Li2SrCaMg2Si2N6 (C2); HSE06; E_form: -1.08 eV per atom
MnFe3Ni4 (P2/m), neutral manganese antisite on the nickel site (next to 8 Fe and 4 Ni), 32-atom cell, from the pure elements; MACE-MPA-0 (machine-learned potential); energy of formation: 0.46 eV